compound	symmetry	case	theory	remark	result
ordered Cd0.25Zn0.75S	P3m1	(0001)-plane biaxial strain: +2%	Stillinger-Weber (force field)	-	elastic strain energy 7.567 meV per atom; average in-plane stress (tensile positive) 2.936 GPa
CdInAlO4	Imma	(001) in-plane biaxial strain of +2.4%, no out-of-plane cell relaxation	DFT-PBE	doubtful	elastic strain energy 12.12 meV per atom
Mg2Al5	I4/mmm	+1.2% uniaxial deformation along [110]	MEAM (force field)	-	elastic strain energy 0.425 meV per atom; tension-positive uniaxial stress 0.621 GPa
NaLiTa2O6	R32	+1.5% uniaxial deformation along [1-100]	DFT-PBE	-	elastic strain energy 1.742 meV per atom; tension-positive uniaxial stress 3.199 GPa